At the GGA-PBEsol level, the SnIn6Au2(10-10) surface (P-3m1) (4.0 Å film) shows a work function φ of 4.03 eV.

According to r²SCAN, the MoNbTaP3(010) surface (Cm) (9.8 Å film) has a work function φ of 4.26 eV.